Calculations on the (11-20) surface of In$_2$BAs$_3$ (space group P3m1) (film 6.0 angstroms in thickness) with GGA-PBEsol yield a CBM depth below vacuum of 4.3 eV.
With GGA-PBEsol, we obtain for Se substituting for B in NaPt3B (space group P6/mmm) (16.7% Se) a DOS near E$_F$ (about ±0.4 eV) of 0.298 states/eV per atom.
Calculations on a 2D form of CuScAsCl (space group R3m) (3 layers thick) with LDA yield a DOS near E$_F$ (about ±0.2 eV) of 0.899 states/eV per atom.
With r²SCAN+D3(BJ), we obtain for CdSiS$_3$ (space group P3m1) (remark: doubtful: it includes the strain energy of another functional's geometry) a heat of formation of -0.4 eV per atom.
In experiments on Lu2O3 (Ia-3), the formation enthalpy is -1878 kJ/mol, or -3.892 eV/atom (298 K). With PBE+D3(BJ), we obtain for A-type Lu2O3 (space group P-3m1) (remark: doubtful: it includes the strain energy of another functional's geometry) a heat of formation of -3.6 eV per atom.
Calculations on the Nb₃MoCN₂(100) surface (space group I4mm) (6.5 Å thick layer) with r²SCAN yield an average distance from each atom to its closest neighbor of 2.094 Å, a film thickness (nucleus to nucleus) of 4.811 Å and a shortest interatomic distance of 2.026 Å.
With LDA, we obtain for the (010) surface of LaYSc$_2$O$_6$ (space group Cm) (film 3.5 angstroms in thickness) an ionization potential of 5.5 eV.
Calculations on a neutral Nb-on-Mo antisite (Nb$_\text{Mo}$) in NbMoS$_2$Se$_2$ (space group P-6m2) (vs. pure elements, 24 atoms/cell) with PBE+D2 (remark: doubtful: it includes the strain energy of another functional's geometry) yield a formation energy E$_f$ of -0.3 eV.
Calculations on a neutral Cu interstitial in ScAlN2 (space group P3m1) (36-atom cell, from the pure elements) with GGA-PBE yield a formation energy E$_f$ of 4.0 eV.
Calculations on ordered AlP$_{0.25}$Sb$_{0.75}$ (space group Cm) with GGA-PBE yield a theoretical density of 3.791 g/cm³, an average distance from each atom to its closest neighbor of 2.544 Å, a lattice parameter a of 14.16 Å, a lattice parameter b of 4.278 Å, a lattice parameter c of 7.405 Å and an angle β between the conventional lattice vectors a and c of 100.1 °.
Calculations on a substitutional Ni impurity at the Zn site (Ni$_\text{Zn}$) (site 1 of 3) in ordered Mg$_{0.375}$Zn$_{0.625}$O (space group Amm2) (Ni doping level: 20%) with LDA yield a total magnetic moment per cell of 2.004 μ_B and a largest local magnetic moment (spin contribution) of 1.466 μ_B.
With rev-vdW-DF2, we obtain for the (10-10) surface of TiSe (space group P6$_3$/mmc) (film 11.6 angstroms in thickness) a vacuum work function of 4.2 eV.
When In (I4/mmm) is measured, the mean surface energy is 0.63 J/m² (generally measured just below the melting point). With PET-OMat-S (machine-learned potential), we obtain for the (110) surface of In (space group I4/mmm) (7.3 Å film) a surface energy σ of 0.3 J/m².
Calculations on a substitutional Ga impurity at the Rh site (Ga$_\text{Rh}$) in B2 RhAl (1-in-16 replacement) with MACE-MPA-0 (machine-learned potential) yield a substitution energy of 2.9 eV.
With r²SCAN, we obtain for the (001) surface of LiGaO$_2$ (space group I4$_1$/amd) (film 8.5 angstroms in thickness) an ionization potential of 5.8 eV.
Calculations on the (11-20) surface of ordered Mg$_{0.25}$Cd$_{0.25}$Zn$_{0.5}$O (space group P3m1) (film 6.7 angstroms in thickness) with GGA-PBE yield a CBM depth below vacuum of 4.4 eV.